Simulation summary

amorphous Ga-Zn oxide (Ga:Zn = 5:1), O atom (bonded to 3 Ga at 1.84 to 1.92 Å), defect-free, quenched sample 6
functional: LAK on r2SCAN geometries
remark: such values missed their lab check; a learned potential made the glass
quadrupole coupling C_Q of ¹⁷O: 6.34 MHz

amorphous phase of In-Ga-Zn-O with 2:1:2 cation stoichiometry, O atom (bonded to 2 Ga and 1 Zn; 2.79 Å from the defect) at an O vacancy with one H 3.2 Å away (charge -1; as H on metal; the missing O was bonded to 1 In, 1 Ga and 2 Zn; the metals nearest to the vacant site are Ga at 1.5 Å, In at 1.9 Å, Zn at 2.2 Å, In at 3.0 Å and In at 3.6 Å)
functional: HSE06 on r2SCAN geometries
remark: such values missed their lab check; a learned potential made the glass; metals trap two of the electrons, and in HSE06 such forms are almost never as stable as charge +1
quadrupole coupling C_Q of ¹⁷O: 5.17 MHz

amorphous In-Ga-Zn oxide (In:Ga:Zn = 2:1:3), O atom (bonded to 1 In and 3 Zn; 3.13 Å from the defect) at an O vacancy (charge 0; the missing O was bonded to 3 In and 1 Zn; nearest metals Zn at 1.9 Å, In at 1.9 Å, In at 2.1 Å, In at 2.3 Å and Ga at 3.3 Å)
functional: HSE06 on r2SCAN geometries
remark: such values missed their lab check; a learned potential made the glass
quadrupole coupling C_Q of ¹⁷O: -2.07 MHz

amorphous In-Ga-Zn oxide (In:Ga:Zn = 1:4:1), O atom (bonded to 3 Ga; 2.94 Å from the defect) at interstitial H (charge -1; as a hydroxyl; nearest metals Zn at 2.4 Å, Ga at 2.5 Å, In at 2.6 Å, Zn at 2.7 Å and Zn at 2.7 Å)
functional: HSE06 on r2SCAN geometries
remark: such values missed their lab check; a learned potential made the glass; it may ionize in a larger cell; metals trap two of the electrons, and in HSE06 such forms are almost never as stable as charge +1
quadrupole coupling C_Q of ¹⁷O: 5.95 MHz

non-crystalline In-Ga oxide of metal composition In:Ga = 1:2, O atom (bonded to 1 In and 2 Ga; 3.03 Å from the defect) at an O vacancy (charge +2; the missing O was bonded to 3 Ga; nearest metals Ga at 2.1 Å, Ga at 2.4 Å, Ga at 2.5 Å, In at 3.2 Å and Ga at 3.3 Å)
functional: LAK on r2SCAN geometries
remark: such values missed their lab check; a learned potential made the glass
quadrupole coupling C_Q of ¹⁷O: 5.29 MHz

non-crystalline In-Ga oxide of metal composition In:Ga = 2:1, O atom (bonded to 2 In and 1 Ga; 2.89 Å from the defect) at an O vacancy holding two H (charge 0; as two H on metals; the missing O was bonded to 1 In and 2 Ga; nearest metals Ga at 1.9 Å, Ga at 2.0 Å, In at 2.5 Å, In at 3.1 Å and In at 3.3 Å)
functional: LAK on r2SCAN geometries
remark: such values missed their lab check; a learned potential made the glass; the sign means little, as η is near 1
quadrupole coupling C_Q of ¹⁷O: 4.70 MHz

amorphous In-Zn oxide (In:Zn = 5:1), O atom (bonded to 4 In; 3.00 Å from the defect) at an O vacancy (charge 0; the missing O was bonded to 2 In and 1 Zn; nearest metals In at 1.2 Å, In at 2.1 Å, Zn at 2.2 Å, Zn at 3.1 Å and In at 3.4 Å)
functional: HSE06 on r2SCAN geometries
remark: such values missed their lab check; a learned potential made the glass
quadrupole coupling C_Q of ¹⁷O: 2.15 MHz

amorphous phase of In-Ga-Zn-O with 2:3:1 cation stoichiometry, O atom (bonded to 1 In and 2 Ga; 2.56 Å from the defect) at an O vacancy holding one H (charge +1; as H on metal; the missing O was bonded to 1 In, 1 Ga and 1 Zn; nearest metals In at 1.7 Å, Zn at 2.1 Å, Ga at 2.4 Å, In at 3.2 Å and In at 3.4 Å)
functional: LAK on r2SCAN geometries
remark: such values missed their lab check; a learned potential made the glass; includes a lasting rearrangement of the glass
quadrupole coupling C_Q of ¹⁷O: 5.60 MHz

amorphous Ga-Zn oxide (Ga:Zn = 1:2), O atom (bonded to 1 Ga and 2 Zn; 3.13 Å from the defect) at interstitial H (charge -1; as a hydroxyl; nearest metals Ga at 2.4 Å, Zn at 2.4 Å, Zn at 2.5 Å, Zn at 2.6 Å and Zn at 2.7 Å)
functional: HSE06 on r2SCAN geometries
remark: such values missed their lab check; a learned potential made the glass; metals trap two of the electrons, and in HSE06 such forms are almost never as stable as charge +1
quadrupole coupling C_Q of ¹⁷O: 5.08 MHz

non-crystalline In-Ga oxide of metal composition In:Ga = 1:5, O atom (bonded to 3 Ga; 2.81 Å from the defect) at an O vacancy holding one H (charge -1; as H on metal; the missing O was bonded to 4 Ga; nearest metals Ga at 1.4 Å, Ga at 1.8 Å, Ga at 2.3 Å, Ga at 2.5 Å and Ga at 3.3 Å)
functional: LAK on r2SCAN geometries
remark: such values missed their lab check; a learned potential made the glass; it may ionize in a larger cell; metals trap two of the electrons, and in HSE06 such forms are almost never as stable as charge +1; the sign means little, as η is near 1
quadrupole coupling C_Q of ¹⁷O: 4.12 MHz

non-crystalline Ga-Zn oxide of metal composition Ga:Zn = 1:5, O atom (bonded to 1 Ga and 2 Zn; 2.77 Å from the defect) at an O vacancy with one H 2.3 Å away (charge -1; as H on metal; the missing O was bonded to 1 Ga and 3 Zn; the metals nearest to the vacant site are Zn at 1.3 Å, Ga at 1.5 Å, Zn at 2.0 Å, Zn at 2.4 Å and Zn at 3.5 Å)
functional: r2SCAN
remark: such values missed their lab check; a learned potential made the glass; metals trap two of the electrons, and in HSE06 such forms are almost never as stable as charge +1
quadrupole coupling C_Q of ¹⁷O: 4.52 MHz
field-gradient asymmetry η: 0.72

non-crystalline In-Zn oxide of metal composition In:Zn = 1:5, O atom (bonded to 4 Zn at 1.92 to 2.03 Å), quenched sample no. 5, free of defects
functional: r2SCAN with semicore states
remark: such values missed their lab check; a learned potential made the glass
quadrupole coupling C_Q of ¹⁷O: 1.10 MHz

non-crystalline Ga-Zn oxide of metal composition Ga:Zn = 1:1, O atom (bonded to 2 Ga and 1 Zn at 1.84 to 2.07 Å), quenched sample no. 7, free of defects
functional: r2SCAN with semicore states
remark: such values missed their lab check; a learned potential made the glass
quadrupole coupling C_Q of ¹⁷O: 5.02 MHz

amorphous In-Ga-Zn oxide (In:Ga:Zn = 1:2:1), O atom (bonded to 2 In, 1 Ga and 1 Zn; 3.21 Å from the defect) at an O vacancy with one H 3.9 Å away (charge -1; as H on metal; the missing O was bonded to 2 Ga and 1 Zn; the metals nearest to the vacant site are Ga at 1.3 Å, Ga at 2.1 Å, In at 2.1 Å, Ga at 3.3 Å and Ga at 3.4 Å)
functional: r2SCAN
remark: such values missed their lab check; a learned potential made the glass; metals trap two of the electrons, and in HSE06 such forms are almost never as stable as charge +1
quadrupole coupling C_Q of ¹⁷O: -1.68 MHz
field-gradient asymmetry η: 0.43

amorphous In-Ga oxide (In:Ga = 3:1), O atom (bonded to 3 In and 1 Ga at 2.04 to 2.21 Å), defect-free, quenched sample 6
functional: r2SCAN with semicore states
remark: such values missed their lab check; a learned potential made the glass
quadrupole coupling C_Q of ¹⁷O: 1.83 MHz

non-crystalline In-Zn oxide of metal composition In:Zn = 1:1, O atom (bonded to 4 In at 2.14 to 2.39 Å), quenched sample no. 7, free of defects
functional: r2SCAN with semicore states
remark: such values missed their lab check; a learned potential made the glass
quadrupole coupling C_Q of ¹⁷O: 2.25 MHz

non-crystalline In-Zn oxide of metal composition In:Zn = 1:2, O atom (bonded to 2 In and 1 Zn at 1.91 to 2.10 Å), quenched sample no. 5, free of defects
functional: r2SCAN with semicore states
remark: such values missed their lab check; a learned potential made the glass
quadrupole coupling C_Q of ¹⁷O: 4.84 MHz

amorphous In2O3, O atom (bonded to 4 In; 2.78 Å from the defect) at an O vacancy holding one H (charge +1; as H on metal; the missing O was bonded to 4 In; nearest metals In at 2.2 Å, In at 2.3 Å, In at 2.3 Å, In at 2.6 Å and In at 3.9 Å)
functional: HSE06 on r2SCAN geometries
remark: such values missed their lab check; a learned potential made the glass; the sign means little, as η is near 1
quadrupole coupling C_Q of ¹⁷O: 1.97 MHz

non-crystalline In-Zn oxide of metal composition In:Zn = 1:3, O atom (bonded to 1 In and 3 Zn at 1.87 to 2.23 Å), quenched sample no. 7, free of defects
functional: LAK on r2SCAN geometries
remark: such values missed their lab check; a learned potential made the glass; the sign means little, as η is near 1
quadrupole coupling C_Q of ¹⁷O: -2.55 MHz

non-crystalline In-Ga oxide of metal composition In:Ga = 1:1, O atom (bonded to 2 In and 1 Ga; 3.77 Å from the defect) at interstitial H (charge +1; as a hydroxyl; nearest metals Ga at 2.4 Å, Ga at 2.7 Å, In at 2.8 Å, In at 2.8 Å and In at 2.8 Å)
functional: r2SCAN
remark: such values missed their lab check; a learned potential made the glass
quadrupole coupling C_Q of ¹⁷O: 4.78 MHz
field-gradient asymmetry η: 0.28

non-crystalline Ga-Zn oxide of metal composition Ga:Zn = 2:1, O atom (bonded to 2 Ga; 3.47 Å from the defect) at interstitial H (charge -1; as a hydroxyl; nearest metals Zn at 2.3 Å, Ga at 2.5 Å, Ga at 3.1 Å, Zn at 3.4 Å and Ga at 3.4 Å)
functional: HSE06 on r2SCAN geometries
remark: such values missed their lab check; a learned potential made the glass; metals trap two of the electrons; the sign means little, as η is near 1
quadrupole coupling C_Q of ¹⁷O: -5.33 MHz

amorphous phase of In-Ga-Zn-O with 1:1:2 cation stoichiometry, O atom (bonded to 1 In, 1 Ga and 1 Zn; to 1 In, 1 Ga and 2 Zn without the defect; 2.45 Å from the defect) at an O vacancy (charge +2; the missing O was bonded to 2 In, 1 Ga and 1 Zn; nearest metals In at 2.3 Å, Zn at 2.5 Å, Ga at 2.8 Å, In at 2.8 Å and Ga at 3.0 Å)
functional: HSE06 on r2SCAN geometries
remark: such values missed their lab check; a learned potential made the glass
quadrupole coupling C_Q of ¹⁷O: 5.18 MHz

amorphous phase of In-Ga-Zn-O with 10:1:1 cation stoichiometry, O atom (bonded to 2 In, 1 Ga and 1 Zn; 3.11 Å from the defect) at an O vacancy holding two H (charge 0; as two H on metals; the missing O was bonded to 3 In and 1 Ga; nearest metals Ga at 1.8 Å, In at 2.3 Å, In at 2.4 Å, In at 2.5 Å and In at 3.6 Å)
functional: LAK on r2SCAN geometries
remark: such values missed their lab check; a learned potential made the glass; includes a lasting rearrangement of the glass
quadrupole coupling C_Q of ¹⁷O: -2.85 MHz

amorphous Ga2O3, O atom (neighbours Ga at 1.87 Å (which has 4 O), Ga at 1.88 Å (4 O), Ga at 1.91 Å (4 O); 2.2 Å from the defect) at an O vacancy holding one H (charge +1; as H on metal; the missing O was bonded to 3 Ga; nearest metals Ga at 2.0 Å, Ga at 2.0 Å, Ga at 2.2 Å, Ga at 3.1 Å and Ga at 3.3 Å)
functional: LAK on r2SCAN geometries
remark: such values missed their lab check; a learned potential made the glass
quadrupole coupling C_Q of ¹⁷O: 6.65 MHz
field-gradient asymmetry η: 0.25

amorphous InGaZnO4 (cooled at 3 K/ps), O atom (bonded to 2 Ga and 1 Zn; 2.87 Å from the defect) at interstitial H (charge +1; as a hydroxyl; nearest metals Ga at 2.3 Å, Ga at 2.6 Å, In at 2.8 Å, Zn at 2.9 Å and In at 3.0 Å)
functional: HSE06 on r2SCAN geometries
remark: such values missed their lab check; a learned potential made the glass; includes a lasting rearrangement of the glass; the sign means little, as η is near 1
quadrupole coupling C_Q of ¹⁷O: -5.78 MHz

non-crystalline In-Zn oxide of metal composition In:Zn = 2:1, O atom (bonded to 2 In and 1 Zn; 2.77 Å from the defect) at two interstitial H from a split H2 (charge 0; as one H on metal and a hydroxyl; the metals nearest to either H are Zn at 1.6 Å, Zn at 1.7 Å, In at 2.6 Å, Zn at 2.6 Å and In at 2.6 Å)
functional: HSE06 on r2SCAN geometries
remark: such values missed their lab check; a learned potential made the glass
quadrupole coupling C_Q of ¹⁷O: 4.77 MHz

amorphous phase of In-Ga-Zn-O with 3:2:1 cation stoichiometry, O atom (bonded to 1 In, 1 Ga and 1 Zn; 3.40 Å from the defect) at interstitial H (charge +1; as a hydroxyl; nearest metals In at 2.3 Å, In at 2.5 Å, In at 2.6 Å, Zn at 2.7 Å and In at 2.8 Å)
functional: HSE06 on r2SCAN geometries
remark: such values missed their lab check; a learned potential made the glass
quadrupole coupling C_Q of ¹⁷O: 5.28 MHz

amorphous phase of In-Ga-Zn-O with 5:1:6 cation stoichiometry, O atom (neighbours Zn at 1.93 Å (which has 4 O), Zn at 2.10 Å (4 O), In at 2.13 Å (5 O), In at 2.42 Å (4 O); 3.05 Å from the defect) at an O vacancy with one H 2.5 Å away (charge -1; as H on metal; the missing O was bonded to 2 In and 2 Zn; the metals nearest to the vacant site are In at 1.6 Å, In at 1.9 Å, In at 2.5 Å, Zn at 2.5 Å and Zn at 2.8 Å)
functional: LAK on r2SCAN geometries
remark: such values missed their lab check; a learned potential made the glass; it may ionize in a larger cell; metals trap two of the electrons, and in HSE06 such forms are almost never as stable as charge +1; includes a lasting rearrangement of the glass
quadrupole coupling C_Q of ¹⁷O: -2.36 MHz
field-gradient asymmetry η: 0.64